Computed values

Task: estimate the optB88-vdW//rev-vdW-DF2 result for the step Rh(1,3-CHD)* + O* ⟶ Rh(cyclo[CH2CHCHCHCHCH])* + OH* on the (100) surface of Rh (chd: 1,3-cyclohexadiene) (remark: the same calculation in rev-vdW-DF2 missed its lab check; a lower path, on which other bonds change too, may exist).
Answer: energy barrier measured from the isolated adsorbed reactants 1.00 eV

Q: What does rev-vdW-DF2 give for the reaction HI* + O* → OH* + I* on Mo(110) precovered with 10.7 O per nm² (1.12 nm² of surface per periodic cell) (remark: this method missed its lab check on clean surfaces' barriers; the layer has a lower arrangement that the search missed)?
A: The energy barrier measured from the isolated adsorbed reactants is 0.70 eV, the reverse barrier referenced to the products adsorbed separately is 1.94 eV and the transition-state destabilisation relative to the clean surface, both energies referenced to the gas (positive = less stable) is 1.14 eV.